Task: estimate the PBEsol result for CaLaSi2H2 in Amm2.
Answer: ρ(300 K) for 8 nm × 8 nm wire 27.7 uOhm cm

Task: estimate the PBEsol result for YRuAsO in P4/nmm, tetragonal.
Answer: ρ(300 K) for 8 nm × 8 nm wire 35.4 uOhm cm

Task: estimate the PBEsol result for Li2NiN in P-3m1.
Answer: ρ(300 K) for 8 nm × 8 nm wire 3.6 uOhm cm

Q: What does PBEsol give for ScGaAl2 in P4/mmm, tetragonal?
A: The ρ(300 K) for 8 nm × 8 nm wire is 23.9 uOhm cm.

Task: estimate the PBEsol result for CsRh2As2 in I4/mmm, tetragonal.
Answer: ρ(300 K) for 8 nm × 8 nm wire 34.0 uOhm cm

Task: estimate the PBEsol result for CaYPo2 in R-3m, rhombohedral.
Answer: ρ(300 K) for 8 nm × 8 nm wire 75.1 uOhm cm

Q: What does PBEsol give for TiRuB in P-62m, hexagonal?
A: The ρ(300 K) for 8 nm × 8 nm wire is 54.0 uOhm cm.

Q: What does PBEsol give for Li3CoNi3Al7 in R3m, rhombohedral?
A: The ρ(300 K) for 8 nm × 8 nm wire is 19.8 uOhm cm.

Task: estimate the PBEsol result for SrCu2GeAs in I4mm, tetragonal.
Answer: ρ(300 K) for 8 nm × 8 nm wire 35.7 uOhm cm

Task: estimate the PBEsol result for LaIrAs in I41md.
Answer: ρ(300 K) for 8 nm × 8 nm wire 148.4 uOhm cm

Q: What does PBEsol give for Hf2ZrN in P6_3/mmc, hexagonal?
A: The ρ(300 K) for 8 nm × 8 nm wire is 115.8 uOhm cm.

Q: What does PBEsol give for Pd2CuBe in Fm-3m, cubic?
A: The ρ(300 K) for 8 nm × 8 nm wire is 28.3 uOhm cm.

Q: What does PBEsol give for YPdGa2 in Cmcm, orthorhombic?
A: The ρ(300 K) for 8 nm × 8 nm wire is 38.7 uOhm cm.

Task: estimate the PBEsol result for YbZnGaH in P4/nmm, tetragonal.
Answer: ρ(300 K) for 8 nm × 8 nm wire 22.0 uOhm cm

Task: estimate the PBEsol result for In2TaSe2 in R3m, rhombohedral.
Answer: ρ(300 K) for 8 nm × 8 nm wire 41.6 uOhm cm

Q: What does PBEsol give for D022 HfAl3 in I4/mmm?
A: The ρ(300 K) for 8 nm × 8 nm wire is 27.6 uOhm cm.